Calculated properties

At the r²SCAN+SOC level, C₁₈H₁₄Cl₂OTi (P1̄) shows a VB spin splitting of 0.00 meV, a k-linear spin-splitting coefficient of the valence band of 0.00 eV Å, a spin splitting Δ_CB of 0.00 meV and a conduction-band spin-splitting coefficient α of 0.00 eV Å.